Task: estimate the r2SCAN+rVV10 result for KAgBeCl4 [P21/m].
Answer: b-axis hole effective mass 9.0 m_0, effective mass of holes in the [101] direction 16 m_0 and m*h (17° off [10−1]) 42 m_0

Q: What does r2SCAN give for Ti5WIn2 [I4/mmm]?
A: The (ρλ)_max (worst transport axis) is 39.6 ×10⁻¹⁶ Ω m².